Computed values

[r²SCAN] CuSc5Se8 in F-43m: Vzz at the Cu nucleus = 0.00 ×10²¹ V/m²
[r²SCAN] hexagonal Fe₃ScB₂ in P6/mmm, No. 191: Vzz at the Sc nucleus = -0.42 ×10²¹ V/m², asymmetry parameter η of the Sc EFG tensor = 0.00, magnitude of CQ(Sc) = 2.24 MHz, Sc NQR frequency ν_NQR (highest line) = 0.481 MHz, Vzz at the Fe nucleus = -6.00 ×10²¹ V/m², asymmetry parameter η of the Fe EFG tensor = 0.14